Calculations on MgRbP (No. 129) with HSE yield a computed minimum direct band gap of 2.35 eV.

Calculations on MnCrS2Cl (Pnma) with r²SCAN yield a net spin moment of 0.40 μ_B/atom.

Calculations on CuRhHoSi2 (No. 129) with r²SCAN yield a formation enthalpy of -0.91 eV atom⁻¹.

With GGA-PBE, we obtain for Mn3Co3BeB2 (P-6) a formation enthalpy of -0.27 eV atom⁻¹.

With HSE, we obtain for FeCsSeS (No. 12) a computed E_gap of 2.33 eV.

Calculations on CrFeF6 (No. 148) with r²SCAN yield a magnetization μ_0M (r2SCAN) of 0.24 T.

Calculations on AlMgLiF6 (No. 102) with HSE yield a computed minimum direct band gap of 10.00 eV, a ρ of 3.13 g/cm^3 and an energy relative to the most stable decomposition products of -4 meV per atom.

Calculations on Ag2MnSnS4 (Pmn21) with r²SCAN yield a ρ of 4.55 g/cm^3, an energy relative to the most stable decomposition products of 5 meV per atom and a cohesive energy per atom of 3.53 eV atom⁻¹. When it is measured, the density is 4.574 g/cm³ (agmantinite, orthorhombic, calculated from X-ray cell).